Calculations on a parallel-plate capacitor of wurtzite-type GaN(0001) with both Cu(111) plates grounded (single-domain film of 8 cation layers, abrupt interfaces, fcc-Cu coherently strained to the film) with PBEsol on r2SCAN+rVV10 geometries (remark: the same calculation in r2SCAN+rVV10 missed its lab check; includes any change in the interface's bonding) yield a ferroelectric modulation of the electron barrier height (polarisation away from minus towards the electrode) of -0.08 eV.